{"formula": "Cu(111) on YVO4(110)", "xc": "r²SCAN+rVV10", "spacing [Å]": 1.99}
{"formula": "Te in place of As at the interface of In0.5Al0.5As on In0.5Ga0.5As(001)", "case": "1.44×10¹⁴ per cm²", "xc": "r2SCAN", "segregation energy (from the interior of In0.5Ga0.5As) [eV]": 0.08, "segregation energy (from the interior of In0.5Al0.5As) [eV]": -0.26, "partition energy (inside In0.5Al0.5As less inside In0.5Ga0.5As) [eV]": 0.34}
{"formula": "Fm-3m Co2MnSi(110) covered by P4/nmm PaAs2(001)", "xc": "r²SCAN+rVV10", "work of separation [J/m²]": 2.43, "shortest distance across [Å]": 2.30, "contact potential [eV]": -0.09}
{"formula": "Pd(001) on W-terminated W2B(001)", "xc": "r²SCAN+rVV10", "spacing [Å]": 2.15}
{"formula": "Si substituting for Al, Ga or In at the In0.5Al0.5P/In0.5Ga0.5P(001) interface", "case": "sheet concentration of 0.78×10¹⁴ atoms/cm²", "xc": "r2SCAN", "segregation energy (from the interior of In0.5Ga0.5P) [eV]": 0.05, "segregation energy (from the interior of In0.5Al0.5P) [eV]": -0.13}
{"formula": "amorphous SiO2/largely crystalline HfO2 with an oxide layer of 75% Sr and 25% Tc", "xc": "r²SCAN with HSE06's opening", "remark": "a learned potential made the glass", "theoretical slab gap [eV]": 1.986}
{"formula": "F-43m GaP(110)/I-42d CuGaSe2(110) heterointerface", "xc": "HSE06", "valence offset (film less substrate) [eV]": -0.23}
{"formula": "1L-SnSe2/1L-In2Se3-oct", "xc": "r²SCAN+rVV10", "binding energy [meV/Å²]": 12.37, "spacing [Å]": 3.492, "interface dipole [eV]": -0.041}
{"formula": "InGaSb (18.75% In)/InAlSb (68.75% In) heterojunction, strained to In0.1875Ga0.8125Sb (001)", "xc": "HSE06 + spin-orbit coupling", "electron barrier from the first layer into the second [eV]": 0.352, "hole barrier from the first layer into the second [eV]": -0.015, "theoretical first layer's gap [eV]": 0.372, "theoretical second layer's gap [eV]": 0.709}
{"formula": "R-3m RbSmS2(10-14) covered by P4/mmm NbIr(101)", "xc": "r²SCAN+rVV10", "shortest distance across [Å]": 2.41, "interface dipole [eV]": 2.10}
{"formula": "largely disordered Au3Ir on amorphous HfO2 with 4.5 O/nm² between them", "xc": "r²SCAN with HSE06 band edges", "remark": "a learned potential made the glass; doubtful", "hole barrier [eV]": 1.605}
{"formula": "I41/amd Mo2N(100) on R-3m Al4C3(0001)", "xc": "r²SCAN+rVV10", "shortest distance across [Å]": 2.02, "interface dipole [eV]": 0.95}
{"formula": "Fm-3m GeTe(111) covered by Fm-3m Ni(111)", "xc": "r²SCAN+rVV10", "shortest distance across [Å]": 2.33, "interface dipole [eV]": 0.73}
{"formula": "NiAl on GaAs(001)", "xc": "r2SCAN", "interface energy [J/m²]": 1.28}
{"formula": "amorphous SiO2/largely crystalline HfO2 stack with an Dy–Mg oxide layer, 50% Dy and 50% Mg", "xc": "r²SCAN with HSE06's opening", "remark": "a learned potential made the glass; 4f levels left out", "theoretical slab gap [eV]": 4.938}
{"formula": "Zn0.0625Cd0.9375S0.1875Se0.8125/Hg0.5625Zn0.3125Mg0.125Se heterojunction, strained to GaSb (001)", "xc": "HSE06 + spin-orbit coupling", "electron barrier from the first layer into the second [eV]": -0.447, "hole barrier from the first layer into the second [eV]": -0.311, "theoretical first layer's gap [eV]": 1.466, "theoretical second layer's gap [eV]": 0.709}